First-principles data

NaSbSe2 in Pc; r²SCAN+rVV10; density: 4.64 g/cm^3; energy of cohesion: 3.07 eV per atom; vs measured: NaSbSe2 (β, NaCl type, high-temperature modification, Fm-3m): density = 4.73 g/cm³ (X-ray density)
cubic RbBH4 in F-43m; r²SCAN+rVV10; density: 2.06 g/cm^3; energy of cohesion: 3.20 eV per atom; vs measured: RbBH4 (cubic, Fm-3m): density = 1.92 g/cm³
scandium(III) selenide (Sc2Se3) in R3m; r2SCAN; density: 4.48 g/cm^3; energy above the lowest-energy combination of other phases: 71 meV per atom; energy of cohesion: 5.03 eV per atom; vs measured: Sc2Se3 (Fddd): cohesive energy = 4.91 eV per atom (heats of formation); Sc2Se3 (Sc2S3 type, orthorhombic, Fddd): density = 4.55 g/cm³ (298 K)
Sc2CoIn in P4/mmm; PBEsol; density: 6.01 g/cm^3; DOS(EF): 0.46 per eV per atom
BiNbO4 in P21; r²SCAN+D3; density: 7.39 g/cm^3; energy above the lowest-energy combination of other phases: 19 meV per atom; vs measured: BiNbO4 (phase not stated): density = 7.297 g/cm³ (from XRD lattice parameters)
Na3Hg in Fm-3m; r2SCAN; density: 4.05 g/cm^3; energy above the lowest-energy combination of other phases: 19 meV per atom; energy of cohesion: 1.05 eV per atom; DOS(EF): 0.42 per eV per atom; vs measured: Na3Hg (α, Na3As type, P63/mmc): density = 3.56 g/cm³ (307 K, X-ray density from lattice parameters)
Pb4SCl6 in Imm2; r²SCAN+rVV10; density: 6.11 g/cm^3; energy above the lowest-energy combination of other phases: 26 meV per atom; energy of cohesion: 3.42 eV per atom; vs measured: density = 6.08 g/cm³ (orthorhombic, directly measured)
YP2O6F in I212121; r2SCAN; density: 3.03 g/cm^3; energy of cohesion: 5.79 eV per atom
NaAgPo6 in Pm-3m; r²SCAN+rVV10; density: 8.69 g/cm^3; energy above the lowest-energy combination of other phases: 69 meV per atom; energy of cohesion: 2.51 eV per atom; DOS(EF): 0.41 per eV per atom
strontium calcium cadmium antimonide (Sr2CaCd3Sb4) in I-42d; r2SCAN; density: 5.88 g/cm^3; energy above the lowest-energy combination of other phases: 138 meV per atom; energy of cohesion: 2.60 eV per atom
CsNbO3 in Pm-3m; r²SCAN+rVV10; density: 6.55 g/cm^3; energy above the lowest-energy combination of other phases: 207 meV per atom; energy of cohesion: 5.79 eV per atom
scandium cobalt antimonide (ScCoSb) in Pnma; r2SCAN; density: 6.93 g/cm^3; energy above the lowest-energy combination of other phases: 98 meV per atom; energy of cohesion: 4.42 eV per atom; DOS(EF): 0.15 per eV per atom
Heusler MgNi2In; r2SCAN; density: 7.44 g/cm^3; energy above the lowest-energy combination of other phases: 15 meV per atom; energy of cohesion: 3.54 eV per atom; DOS(EF): 0.57 per eV per atom
Cs3Ge2I2Cl5 in I4/mmm; r²SCAN+rVV10; density: 3.99 g/cm^3; energy of cohesion: 3.19 eV per atom
Ruddlesden-Popper strontium orthotitanate in I4/mmm; r2SCAN; density: 5.01 g/cm^3; energy above the lowest-energy combination of other phases: -11 meV per atom; energy of cohesion: 6.15 eV per atom; vs measured: density = 4.7 g/cm³
thallium lead indium sulfide (TlPb2InS4) in Cmmm; r²SCAN+rVV10; density: 7.12 g/cm^3; energy of cohesion: 3.60 eV per atom
thallium zinc gallium selenide (TlZnGaSe4) in I-4; optB86b-vdW; density: 5.90 g/cm^3; energy above the lowest-energy combination of other phases: 62 meV per atom
SbPO4 in P21/m; vdW-DF3-opt2; density: 4.43 g/cm^3; energy above the lowest-energy combination of other phases: -71 meV per atom; vs measured: density = 4.45 g/cm³ (X-ray density)
DySc(BO3)2 in C2; r2SCAN; density: 4.81 g/cm^3; energy above the lowest-energy combination of other phases: 49 meV per atom
NbO2(CNO) in C2; r²SCAN+rVV10; density: 3.13 g/cm^3; energy above the lowest-energy combination of other phases: 722 meV per atom; energy of cohesion: 5.81 eV per atom
CuTe in P63/mmc; r2SCAN; density: 7.74 g/cm^3; energy of cohesion: 3.06 eV per atom; DOS(EF): 0.49 per eV per atom; vs measured: CuTe (Pmmn): cohesive energy = 578 kJ/mol (heats of formation); CuTe (orthorhombic, Pmmn): density = 7.09 g/cm³ (298 K)
yttrium zirconium tantalum oxide (YZr2TaO8) in Fmm2; r2SCAN; density: 6.80 g/cm^3; energy of cohesion: 7.46 eV per atom
NpRh3 intermetallic in Pm-3m; r2SCAN; density: 13.95 g/cm^3; energy above the lowest-energy combination of other phases: -93 meV per atom; energy of cohesion: 5.73 eV per atom; DOS(EF): 1.08 per eV per atom
NaCu4As in Cmcm; r²SCAN+rVV10; density: 6.51 g/cm^3; energy above the lowest-energy combination of other phases: 33 meV per atom; energy of cohesion: 3.59 eV per atom; DOS(EF): 0.29 per eV per atom